Simulation summary

otherwise hydrogen-covered (000-1) face of 4H-SiC with bilayer steps, reaction N2(g) → N2* (addition to dangling bonds; one N atom bonds to each site) at an atom of a step's edge and a top atom bonded to it (bare Si and bare C), A = 2.62 nm² per surface cell / r²SCAN+rVV10 / ΔZPE‡ (transition state minus adsorbed state) 0.04 eV / zero-point energy correction to the transition-state energy relative to the separated reactants 0.06 eV / zero-point vibrational contribution to ΔE_ads in the pre-reaction state 0.02 eV / zero-point energy correction to the reaction energy from the separated reactants to the product 0.09 eV
freestanding (111)-oriented ZrO2 thin film 5 cation layers thick, cut from the ferroelectric orthorhombic Pca2_1 phase, polarization along c, fluorine substituted for oxygen 2:1 on both surfaces, 4 O replaced per surface per 46 Å² cell / r²SCAN+rVV10 (remark: not checked against measurements) / mean metal–ligand bond distance ⟨d⟩ in metal layer 1 numbered from the positive polar face 2.109 angstrom / mean metal–ligand bond distance ⟨d⟩ in metal layer 2 numbered from the positive polar face 2.141 angstrom / mean metal–ligand bond distance ⟨d⟩ in metal layer 3 numbered from the positive polar face 2.133 angstrom / mean metal–ligand bond distance ⟨d⟩ in metal layer 4 numbered from the positive polar face 2.122 angstrom / mean metal–ligand bond distance ⟨d⟩ in metal layer 5 numbered from the positive polar face 2.117 angstrom